{"compound": "NdSb3Se6", "space_group": "P21/m", "system": "Nd vacancy", "method": "the study of a defect in HSE06 (with r²SCAN+rVV10's lattice and size correction)", "remark": "4f levels left out", "HSE06 donor charge transition level below the conduction band minimum [eV]": 1.08, "HSE06 acceptor ionisation energy of the defect, measured from the top of the valence band [eV]": 0.06, "min(E_T − E_V, E_C − E_T) for the deepest defect level in HSE06 [eV]": 0.36}